With DFT (r2SCAN), we obtain for Nb4CoNi3Si4 (space group Pm) a volume of 13.3 Å³/atom. With DFT (r2SCAN), we obtain for tetragonal Sr4CaCu (space group No. 123) a volume of 43.0 Å³/atom. Calculations on monoclinic SrZrFe4Ge4 (space group No. 12) (spins ferromagnetic) with DFT (PBEsol) yield a volume of 16.1 Å³/atom. Calculations on orthorhombic NbW (space group No. 38) (-0.8% uniaxial strain along [001]) with MACE-MPA-0 (machine-learned potential) yield a volume of 17.0 Å³/atom.